Computed values

compound; space group; method; ΔH_mix relative to EuRu2Si2 (I4/mmm) and EuCo2Si2 (I4/mmm) [meV per atom]; Poisson's ratio (Voigt–Reuss–Hill average); longitudinal sound velocity vl (polycrystalline) [km s⁻¹]; polycrystalline shear wave velocity [km s⁻¹]; Debye temperature derived from elastic moduli [K]
orthorhombic Eu2Co3RuSi4; C222; r2SCAN; 1.482; 0.191; 5.485; 3.389; 443.3
orthorhombic Eu2CoRu3Si4; C222; PBEsol; 4.432; 0.249; 5.402; 3.122; 406.4